First-principles data

Sr2PtAg (Amm2) was studied in r²SCAN, where its volume equals 28.5 Å³/atom.
ordered Ba0.5Sr0.5Zn (R3m) was studied in r²SCAN+rVV10, where its stiffness coefficient c11 equals 39.5 GPa, its stiffness coefficient c12 equals 13.0 GPa, its stiffness coefficient c13 equals 9.8 GPa, its stiffness coefficient c33 equals 17.8 GPa, its stiffness coefficient c44 equals 4.3 GPa and its stiffness coefficient c14 equals 2.0 GPa.
Within r²SCAN, Mg6Pd3Ag (P21/m) is found to have a volume of 17.2 Å³/atom.
The 193Ir Mössbauer spectrum of MoCrNiIr (Pmmm) was studied in r²SCAN, where its δ_IS (Ir, rel. to Ir metal) equals 1.54 mm/s.
Within r²SCAN, La5Pb3Sb (P63/mcm) is found to have a reflection dip wavelength λ_dip of 400 nm and a reflectance at the local minimum of the reflection spectrum of 41 %.
Within r²SCAN, ScFePt6 (P4/mmm) is found to have a reflectance at 450 nm of 62 %, a reflectance at 550 nm of 65 %, a reflectance at 633 nm of 61 % and a reflectance at 650 nm of 61 %.
Within r²SCAN, PdPt5Cu4 (P4/mmm) is found to have a mean atoms-in-molecules (AIM) charge on Pd of 0.13 e, a mean atoms-in-molecules (AIM) charge on Pt of -0.35 e and a mean atoms-in-molecules (AIM) charge on Cu of 0.41 e.
Co2NiPdN (P4/mmm) was studied in r²SCAN, where its Re ε_r at 633 nm wavelength equals 0.89 and its ε_2 at 633 nm equals 20.
Sr2NbWO6 (Fm-3m) was studied in HSE, where its computed bandgap equals 0.00 eV.
La2CuMnO6 (C2/m) was studied in r²SCAN+U, where its site-averaged Cu spin moment (incl. induced contributions) equals 1 Bohr magnetons and its site-averaged Mn spin moment (incl. induced contributions) equals 3 Bohr magnetons.
NaYP2S6 (P-1) was studied in r²SCAN, where its energy separation between the two highest valence bands equals 0.06 eV.
Nb4MoRu (P4/mmm) was studied in r²SCAN, where its bulk modulus K equals 218 GPa.
Within r²SCAN, HfZrTiNi3PdAs4 (Pm) is found to have a Hf 5d PDOS per atom integrated over occupied states of 3.2, a Hf 5d-band center vs. E_F (occupied states) of -3.23 eV, a Zr 4d PDOS per atom integrated over occupied states of 3.1, a Zr 4d-band center vs. E_F (occupied states) of -3.02 eV, a Ti 3d PDOS per atom integrated over occupied states of 3.0 and a Ti 3d-band center vs. E_F (occupied states) of -2.34 eV.
Nb2NiTe2Se4 (C2/m) was studied in HSE, where its computed E_g (with SOC) equals 0.00 eV.
C18H32Cl2N2O4 (P-1) was studied in r²SCAN+rVV10, where its effective mass of holes at an angle of 3° to [10−1] equals 42 m_0.
Within r²SCAN+rVV10, ordered PtSe0.5S1.5 (C2/m) is found to have a bulk modulus K of 44 GPa.